compound	system	theory	remark	log10 of the reverse rate constant in s⁻¹ at 250 °C	decadic logarithm of the reaction probability per incident molecule at 250 °C
bare Ru(0001)	reaction Hf(NO3)4 → HfN4O12* (with its ring open) at a full inhibitor layer of butanethiol (bound by BuSH → C4H9S* + ½ H2; 5.7 per nm²), less one molecule per cell,, 1.57 nm² cell, gas at 10 Pa	transition-state theory on optB88-vdW//r2SCAN+rVV10	not checked against measurements; from a constrained structure, not a true saddle; the inhibitors move aside, over an unknown barrier; the top may be a constrained point on the way into the layer; with estimated vibrations	3.0	0.0